Computed values

When a C atom (in CF; bonded to F, and to N and Al of the surface) of reacted CF2 (split into CF (on Al and N) and F (on Al)) on clean AlN(10$\bar{1}$0) (coverage 1.08 per nm²) is calculated with r2SCAN on r2SCAN+rVV10 geometries (remark: other products may be lower), the Q$_{Bader}$ of C (ground state) is 0.85 e.
When a C atom (bonded to 2 H and C, and to Ti of the surface; one of 2 alike) of intact adsorbed C2H4 on clean TiN(100) (coverage 0.86 per nm²) is calculated with r2SCAN on r2SCAN+rVV10 geometries, the Q$_{Bader}$ of C (ground state) is -0.11 e, the q$_{Bader}$(C) with the core hole (hole charge included) is -1.28 e and the screening electrons gained by the adsorbate with the core hole (Bader count, which overstates charge transfer) is 0.91.
We ran r2SCAN on r2SCAN+rVV10 geometries on a C atom (bonded to 3 H and P; one of 3 alike) of gaseous trimethylphosphine (PMe3) (isolated molecule) and found that its Q$_{Bader}$ of C (ground state) is -0.56 e and its q$_{Bader}$(C) with the core hole (hole charge included) is -1.31 e.
We ran r2SCAN on r2SCAN+rVV10 geometries on a C atom (bonded to 2 H and 2 C; one of 2 alike) of intact adsorbed (benzene)(1,3-cyclohexadiene)ruthenium on bare Mo(110) surface (coverage 0.89 per nm²) (remark: partly dissociated, with a bond stretched by over 18%) and found that its Q$_{Bader}$ of C (ground state) is 0.07 e.